Computed values

We ran a study of an altermagnet's splitting in HSE06 (with r²SCAN's k-mesh correction) on CoGeS3 (P42/mcm) and found that its average altermagnetic splitting ⟨ΔE⟩ from HSE06 is 0.104 eV.